chalcopyrite AgGaS2 (I-42d), at 300 K
functional: r²SCAN
lattice thermal conductivity along the a axis within a single 100 nm grain: 0.83 W/(m·K)
phonon thermal conductivity in the b direction inside one 100 nm grain: 0.83 W/(m·K)
lattice thermal conductivity κL of an individual 100 nm crystallite along the c axis: 0.75 W/(m·K)